Simulation summary

When Os substituting for Al in wurtzite aluminum nitride (charge +3, spin 1, about C3v symmetry, nucleus: Al with 4 N at 1.84 to 2.03 Å, 3.1 Å from the atom with the most spin, mean of 3 alike) is calculated with r²SCAN on HSE06 geometries (remark: the isotropic part lacks core polarization), the isotropic hyperfine parameter a for ²⁷Al is 10.1 MHz and the axial part b of the aluminum-27 hyperfine interaction (A∥ = A_iso + 2b) is 1.74 MHz.